[HSE06 with spin–orbit coupling] AsTeS2 (space group P1), electrons: thermoelectric power at 900 K and a carrier density of 1e+18 cm⁻³ = -630 μV/K, thermoelectric power at 900 K and a carrier density of 1e+19 cm⁻³ = -432 μV/K, thermoelectric power at 900 K and a carrier density of 1e+20 cm⁻³ = -236 μV/K, thermoelectric power at 900 K and a carrier density of 1e+21 cm⁻³ = -70 μV/K
[r²SCAN with spin–orbit coupling] BaScS2F (space group P4/mmm), holes: thermoelectric power at 900 K and a carrier density of 1e+18 cm⁻³ = 640 μV/K, thermoelectric power at 900 K and a carrier density of 1e+19 cm⁻³ = 443 μV/K, thermoelectric power at 900 K and a carrier density of 1e+20 cm⁻³ = 257 μV/K, thermoelectric power at 900 K and a carrier density of 1e+21 cm⁻³ = 132 μV/K
[r²SCAN with spin–orbit coupling] Sb3O4Cl (space group No. 13), holes: thermoelectric power at 900 K and a carrier density of 1e+18 cm⁻³ = 791 μV/K, thermoelectric power at 900 K and a carrier density of 1e+19 cm⁻³ = 592 μV/K, thermoelectric power at 900 K and a carrier density of 1e+20 cm⁻³ = 394 μV/K, thermoelectric power at 900 K and a carrier density of 1e+21 cm⁻³ = 194 μV/K
[HSE06 with spin–orbit coupling] Mg6Sn2Si (space group No. 71), electrons: thermoelectric power at 900 K and a carrier density of 1e+18 cm⁻³ = -123 μV/K, thermoelectric power at 900 K and a carrier density of 1e+19 cm⁻³ = -196 μV/K, thermoelectric power at 900 K and a carrier density of 1e+20 cm⁻³ = -265 μV/K, thermoelectric power at 900 K and a carrier density of 1e+21 cm⁻³ = -106 μV/K
[r²SCAN with spin–orbit coupling] CdAlSbS (space group No. 160), electrons (remark: The undoped crystal's own electrons and holes change the coefficient by 10 μV/K or more up to 10¹⁸ per cm³ at 900 K, and the second set's often at heavier doping and lower temperature too. Those values hang on the gap, and on giving electrons and holes the same relaxation time. r2SCAN usually makes a gap too narrow. HSE06 gives these bands a gap of 0.83 eV): thermoelectric power at 900 K and a carrier density of 1e+18 cm⁻³ = -227 μV/K, thermoelectric power at 900 K and a carrier density of 1e+19 cm⁻³ = -230 μV/K, thermoelectric power at 900 K and a carrier density of 1e+20 cm⁻³ = -89 μV/K
[r²SCAN with spin–orbit coupling] Ba2MgAsP (space group No. 36), holes (remark: The undoped crystal's own electrons and holes change the coefficient by 10 μV/K or more up to 10¹⁸ per cm³ at 900 K, and the second set's often at heavier doping and lower temperature too. Those values hang on the gap, and on giving electrons and holes the same relaxation time. r2SCAN usually makes a gap too narrow. HSE06 gives these bands a gap of 1.37 eV): thermoelectric power at 900 K and a carrier density of 1e+18 cm⁻³ = 617 μV/K, thermoelectric power at 900 K and a carrier density of 1e+19 cm⁻³ = 443 μV/K, thermoelectric power at 900 K and a carrier density of 1e+20 cm⁻³ = 253 μV/K, thermoelectric power at 900 K and a carrier density of 1e+21 cm⁻³ = 101 μV/K
[HSE06 with spin–orbit coupling] potassium aluminum hydroxycarbonate (space group No. 63), holes: thermoelectric power at 900 K and a carrier density of 1e+18 cm⁻³ = 806 μV/K, thermoelectric power at 900 K and a carrier density of 1e+19 cm⁻³ = 608 μV/K, thermoelectric power at 900 K and a carrier density of 1e+20 cm⁻³ = 410 μV/K, thermoelectric power at 900 K and a carrier density of 1e+21 cm⁻³ = 214 μV/K
[r²SCAN with spin–orbit coupling] Ga3BN4 (space group No. 8), holes: thermoelectric power at 900 K and a carrier density of 1e+18 cm⁻³ = 694 μV/K, thermoelectric power at 900 K and a carrier density of 1e+19 cm⁻³ = 496 μV/K, thermoelectric power at 900 K and a carrier density of 1e+20 cm⁻³ = 306 μV/K, thermoelectric power at 900 K and a carrier density of 1e+21 cm⁻³ = 167 μV/K
[HSE06 with spin–orbit coupling] CoTaTe2 (space group No. 156), holes: thermoelectric power at 900 K and a carrier density of 1e+18 cm⁻³ = 141 μV/K, thermoelectric power at 900 K and a carrier density of 1e+19 cm⁻³ = 352 μV/K, thermoelectric power at 900 K and a carrier density of 1e+20 cm⁻³ = 265 μV/K, thermoelectric power at 900 K and a carrier density of 1e+21 cm⁻³ = 93 μV/K
[HSE06 with spin–orbit coupling] LaInGeS4 (space group No. 4), holes: thermoelectric power at 900 K and a carrier density of 1e+18 cm⁻³ = 666 μV/K, thermoelectric power at 900 K and a carrier density of 1e+19 cm⁻³ = 468 μV/K, thermoelectric power at 900 K and a carrier density of 1e+20 cm⁻³ = 272 μV/K, thermoelectric power at 900 K and a carrier density of 1e+21 cm⁻³ = 100 μV/K
[r²SCAN with spin–orbit coupling] spinel magnesium scandium selenide, holes: thermoelectric power at 900 K and a carrier density of 1e+18 cm⁻³ = 664 μV/K, thermoelectric power at 900 K and a carrier density of 1e+19 cm⁻³ = 467 μV/K, thermoelectric power at 900 K and a carrier density of 1e+20 cm⁻³ = 273 μV/K, thermoelectric power at 900 K and a carrier density of 1e+21 cm⁻³ = 111 μV/K
[r²SCAN with spin–orbit coupling] stronadelphite (S-FAP), holes (remark: The holes are so heavy that they may hop rather than move in bands, which the calculation assumes): thermoelectric power at 900 K and a carrier density of 1e+18 cm⁻³ = 843 μV/K, thermoelectric power at 900 K and a carrier density of 1e+19 cm⁻³ = 645 μV/K, thermoelectric power at 900 K and a carrier density of 1e+20 cm⁻³ = 446 μV/K, thermoelectric power at 900 K and a carrier density of 1e+21 cm⁻³ = 247 μV/K
[r²SCAN with spin–orbit coupling] Y2MgGe2 (space group No. 127), electrons (remark: The undoped crystal's own electrons and holes change the coefficient by 10 μV/K or more up to 10²¹ per cm³ at 300 K, up to 10²¹ at 600 K and up to 10²¹ at 900 K, and the second set's often at heavier doping and lower temperature too. Those values, of which some even have their sign reversed, hang on the overlap, and on giving electrons and holes the same relaxation time. r2SCAN can close a real gap. HSE06 gives these bands no gap): thermoelectric power at 900 K and a carrier density of 1e+18 cm⁻³ = 7 μV/K, thermoelectric power at 900 K and a carrier density of 1e+19 cm⁻³ = 7 μV/K, thermoelectric power at 900 K and a carrier density of 1e+20 cm⁻³ = 7 μV/K, thermoelectric power at 900 K and a carrier density of 1e+21 cm⁻³ = 8 μV/K
[HSE06 with spin–orbit coupling] Sr8P5F (space group I-4), electrons: thermoelectric power at 900 K and a carrier density of 1e+18 cm⁻³ = -530 μV/K, thermoelectric power at 900 K and a carrier density of 1e+19 cm⁻³ = -334 μV/K, thermoelectric power at 900 K and a carrier density of 1e+20 cm⁻³ = -160 μV/K, thermoelectric power at 900 K and a carrier density of 1e+21 cm⁻³ = -42 μV/K
[HSE06 with spin–orbit coupling] calcite-type aluminium orthoborate, electrons: thermoelectric power at 900 K and a carrier density of 1e+18 cm⁻³ = -685 μV/K, thermoelectric power at 900 K and a carrier density of 1e+19 cm⁻³ = -487 μV/K, thermoelectric power at 900 K and a carrier density of 1e+20 cm⁻³ = -292 μV/K, thermoelectric power at 900 K and a carrier density of 1e+21 cm⁻³ = -119 μV/K
[HSE06 with spin–orbit coupling] TeS (space group No. 1), holes: thermoelectric power at 900 K and a carrier density of 1e+18 cm⁻³ = 680 μV/K, thermoelectric power at 900 K and a carrier density of 1e+19 cm⁻³ = 483 μV/K, thermoelectric power at 900 K and a carrier density of 1e+20 cm⁻³ = 291 μV/K, thermoelectric power at 900 K and a carrier density of 1e+21 cm⁻³ = 119 μV/K
[HSE06 with spin–orbit coupling] Ba2LaNbO6 (space group No. 12), holes: thermoelectric power at 900 K and a carrier density of 1e+18 cm⁻³ = 866 μV/K, thermoelectric power at 900 K and a carrier density of 1e+19 cm⁻³ = 667 μV/K, thermoelectric power at 900 K and a carrier density of 1e+20 cm⁻³ = 469 μV/K, thermoelectric power at 900 K and a carrier density of 1e+21 cm⁻³ = 273 μV/K
[r²SCAN with spin–orbit coupling] anti-Ruddlesden–Popper Ca4As2O (space group I4/mmm), holes: thermoelectric power at 900 K and a carrier density of 1e+18 cm⁻³ = 660 μV/K, thermoelectric power at 900 K and a carrier density of 1e+19 cm⁻³ = 463 μV/K, thermoelectric power at 900 K and a carrier density of 1e+20 cm⁻³ = 272 μV/K, thermoelectric power at 900 K and a carrier density of 1e+21 cm⁻³ = 120 μV/K
[HSE06 with spin–orbit coupling] Cd4SiS6 (space group No. 9), holes: thermoelectric power at 900 K and a carrier density of 1e+18 cm⁻³ = 772 μV/K, thermoelectric power at 900 K and a carrier density of 1e+19 cm⁻³ = 573 μV/K, thermoelectric power at 900 K and a carrier density of 1e+20 cm⁻³ = 376 μV/K, thermoelectric power at 900 K and a carrier density of 1e+21 cm⁻³ = 189 μV/K
[r²SCAN with spin–orbit coupling] Ca3SiO (space group No. 221), electrons (remark: The undoped crystal's own electrons and holes change the coefficient by 10 μV/K or more up to 10¹⁸ per cm³ at 300 K, up to 10¹⁹ at 600 K and up to 10¹⁹ at 900 K, and the second set's often at heavier doping and lower temperature too. Those values, of which some even have their sign reversed, hang on the gap, and on giving electrons and holes the same relaxation time. r2SCAN usually makes a gap too narrow. HSE06 gives these bands a gap of 0.46 eV): thermoelectric power at 900 K and a carrier density of 1e+18 cm⁻³ = 32 μV/K, thermoelectric power at 900 K and a carrier density of 1e+19 cm⁻³ = -65 μV/K, thermoelectric power at 900 K and a carrier density of 1e+20 cm⁻³ = -140 μV/K
[r²SCAN with spin–orbit coupling] GaSi3C3N (space group No. 6), holes: thermoelectric power at 900 K and a carrier density of 1e+18 cm⁻³ = 698 μV/K, thermoelectric power at 900 K and a carrier density of 1e+19 cm⁻³ = 501 μV/K, thermoelectric power at 900 K and a carrier density of 1e+20 cm⁻³ = 310 μV/K, thermoelectric power at 900 K and a carrier density of 1e+21 cm⁻³ = 155 μV/K
[r²SCAN with spin–orbit coupling] NH4CsF2 (space group No. 62), electrons: thermoelectric power at 900 K and a carrier density of 1e+18 cm⁻³ = -553 μV/K, thermoelectric power at 900 K and a carrier density of 1e+19 cm⁻³ = -356 μV/K, thermoelectric power at 900 K and a carrier density of 1e+20 cm⁻³ = -171 μV/K
[r²SCAN with spin–orbit coupling] Ag2HgGeS4 (space group No. 7), holes (remark: The undoped crystal's own electrons and holes change the coefficient by 10 μV/K or more up to 10¹⁹ per cm³ at 900 K, and the second set's often at heavier doping and lower temperature too. Those values hang on the gap, and on giving electrons and holes the same relaxation time. r2SCAN usually makes a gap too narrow. HSE06 gives these bands a gap of 1.54 eV): thermoelectric power at 900 K and a carrier density of 1e+18 cm⁻³ = 198 μV/K, thermoelectric power at 900 K and a carrier density of 1e+19 cm⁻³ = 538 μV/K, thermoelectric power at 900 K and a carrier density of 1e+20 cm⁻³ = 352 μV/K, thermoelectric power at 900 K and a carrier density of 1e+21 cm⁻³ = 172 μV/K
[r²SCAN with spin–orbit coupling] thortveitite-type scandium digermanate, holes (remark: The holes are so heavy that they may hop rather than move in bands, which the calculation assumes): thermoelectric power at 900 K and a carrier density of 1e+18 cm⁻³ = 890 μV/K, thermoelectric power at 900 K and a carrier density of 1e+19 cm⁻³ = 692 μV/K, thermoelectric power at 900 K and a carrier density of 1e+20 cm⁻³ = 494 μV/K, thermoelectric power at 900 K and a carrier density of 1e+21 cm⁻³ = 296 μV/K
[r²SCAN with spin–orbit coupling] Cd2OS (space group No. 36), electrons (remark: The undoped crystal's own electrons and holes change the coefficient by 10 μV/K or more up to 10¹⁸ per cm³ at 600 K and up to 10¹⁹ at 900 K, and the second set's often at heavier doping and lower temperature too. Those values hang on the gap, and on giving electrons and holes the same relaxation time. r2SCAN usually makes a gap too narrow. HSE06 gives these bands a gap of 1.06 eV): thermoelectric power at 900 K and a carrier density of 1e+18 cm⁻³ = -169 μV/K, thermoelectric power at 900 K and a carrier density of 1e+19 cm⁻³ = -183 μV/K, thermoelectric power at 900 K and a carrier density of 1e+20 cm⁻³ = -72 μV/K
[r²SCAN with spin–orbit coupling] AgRh(SO4)2 (space group No. 12), holes: thermoelectric power at 900 K and a carrier density of 1e+18 cm⁻³ = 774 μV/K, thermoelectric power at 900 K and a carrier density of 1e+19 cm⁻³ = 584 μV/K, thermoelectric power at 900 K and a carrier density of 1e+20 cm⁻³ = 386 μV/K, thermoelectric power at 900 K and a carrier density of 1e+21 cm⁻³ = 187 μV/K
[r²SCAN with spin–orbit coupling] Cd4BeTe5 (space group No. 82), holes: thermoelectric power at 900 K and a carrier density of 1e+18 cm⁻³ = 625 μV/K, thermoelectric power at 900 K and a carrier density of 1e+19 cm⁻³ = 428 μV/K, thermoelectric power at 900 K and a carrier density of 1e+20 cm⁻³ = 237 μV/K, thermoelectric power at 900 K and a carrier density of 1e+21 cm⁻³ = 87 μV/K
[HSE06 with spin–orbit coupling] ordered Hg0.5Cd0.5O (space group No. 12), electrons: thermoelectric power at 900 K and a carrier density of 1e+18 cm⁻³ = -517 μV/K, thermoelectric power at 900 K and a carrier density of 1e+19 cm⁻³ = -321 μV/K, thermoelectric power at 900 K and a carrier density of 1e+20 cm⁻³ = -142 μV/K
[r²SCAN with spin–orbit coupling] cadmium thiogallate (CdGa2S4), electrons: thermoelectric power at 900 K and a carrier density of 1e+18 cm⁻³ = -457 μV/K, thermoelectric power at 900 K and a carrier density of 1e+19 cm⁻³ = -264 μV/K, thermoelectric power at 900 K and a carrier density of 1e+20 cm⁻³ = -105 μV/K
[HSE06 with spin–orbit coupling] Sr5CaSe6 (space group No. 12), electrons: thermoelectric power at 900 K and a carrier density of 1e+18 cm⁻³ = -627 μV/K, thermoelectric power at 900 K and a carrier density of 1e+19 cm⁻³ = -429 μV/K, thermoelectric power at 900 K and a carrier density of 1e+20 cm⁻³ = -236 μV/K, thermoelectric power at 900 K and a carrier density of 1e+21 cm⁻³ = -79 μV/K
[HSE06 with spin–orbit coupling] YbMg2Sb2 (space group No. 164), electrons: thermoelectric power at 900 K and a carrier density of 1e+18 cm⁻³ = -456 μV/K, thermoelectric power at 900 K and a carrier density of 1e+19 cm⁻³ = -418 μV/K, thermoelectric power at 900 K and a carrier density of 1e+20 cm⁻³ = -234 μV/K, thermoelectric power at 900 K and a carrier density of 1e+21 cm⁻³ = -82 μV/K
[HSE06 with spin–orbit coupling] SrBi2B4O10 (space group No. 2), holes: thermoelectric power at 900 K and a carrier density of 1e+18 cm⁻³ = 762 μV/K, thermoelectric power at 900 K and a carrier density of 1e+19 cm⁻³ = 563 μV/K, thermoelectric power at 900 K and a carrier density of 1e+20 cm⁻³ = 364 μV/K, thermoelectric power at 900 K and a carrier density of 1e+21 cm⁻³ = 163 μV/K